Calculated properties

1. bare W(110) surface, surface W atom (bonded to 10 W, and to Si of the adsorbate; level with the adsorbate-free surface's top heavy atom) beside reacted SiMe3Cl (split into C3H9Si (on W) and Cl (on W)), coverage 0.88 × 10¹⁴ cm⁻²: RPBE ΔSCF on r2SCAN+rVV10 geometries (remark: its lab check passed, but had no case like this; other products may be lower) core-level W 4f7/2 binding energy (from the Fermi level, calibrated to one measured line) 31.07 eV, core-level W 4f7/2 binding-energy shift (relative to the substrate's own line) -0.32 eV
2. W(110)/m-HfO2(010)/W(110) (+5.6 O/nm²), W atom (bonded to 2 O at 2.08 to 2.09 Å and 9 W at 2.70 to 3.23 Å; bonded to the added O; in the electrode's outer plane) at interstitial O (1.5 Å into the monoclinic HfO2(010) from the electrode's outer plane) in a stack: LAK ΔSCF on r2SCAN geometries (remark: atoms' shifts narrowly missed their lab check; one small model of the interface) core-level W 4f7/2 binding energy (from the Fermi level, calibrated to one measured line) 31.41 eV, core-level W 4f binding-energy shift (relative to the mean line inside the electrode without the defect) 0.25 eV
3. bare Mo(110), W atom (bonded to 6 C, and to Mo of the surface) of intact adsorbed W(CO)6, coverage 0.89 per nm²: r2SCAN ΔSCF on r2SCAN+rVV10 geometries (remark: its lab check passed, but had no case like this; partly dissociated, with a bond stretched by over 18%; its calibration, in a metal, may not carry over; less sure for a transition metal in a compound) core-level W 4f7/2 binding energy (from the Fermi level, calibrated to one measured line) 31.45 eV
4. a-SiO2 between two W(110) contacts (1.8 extra O/nm²), W atom (bonded to 1 O at 2.31 Å and 8 W at 2.65 to 3.18 Å; in the electrode's outer plane) in a stack: r2SCAN ΔSCF (remark: atoms' shifts narrowly missed their lab check; one small model of the interface; the stack has a lower, rebuilt form) core-level W 4f7/2 binding energy (from the Fermi level, calibrated to one measured line) 31.04 eV, core-level W 4f binding-energy shift (relative to the mean line inside the electrode) -0.06 eV
5. orthorhombic Hf0.5Zr0.5O2 between W(001) electrodes, W atom (bonded to 13 W at 2.66 to 3.27 Å and 1 Zr at 3.58 Å; 1.5 Å into the electrode from the electrode's outer plane that the polarization points away from) in a stack: PBEsol ΔSCF on r2SCAN geometries (remark: atoms' shifts narrowly missed their lab check; one small model of the interface) core-level W 4f7/2 binding energy (from the Fermi level, calibrated to one measured line) 31.06 eV, core-level W 4f binding-energy shift (relative to the mean line inside the electrode) 0.03 eV, initial-state part of the W 4f shift (relative to the mean line inside the electrode) -0.02 eV, final-state (screening) part of the W 4f shift (relative to the mean line inside the electrode) 0.05 eV
6. bare Ru(0001) surface, W atom (in F4W; bonded to 4 F, and to Ru of the surface) of the adsorbed product of the step WF5* → WF4* + F* (earlier: WF6 dissociates at its bond to F), coverage 0.99 × 10¹⁴ cm⁻²: PBEsol ΔSCF on r2SCAN+rVV10 geometries (remark: its lab check passed, but had no case like this; its calibration, in a metal, may not carry over; the product may have lower forms; less sure for a transition metal in a compound) core-level W 4f7/2 binding energy (from the Fermi level, calibrated to one measured line) 33.51 eV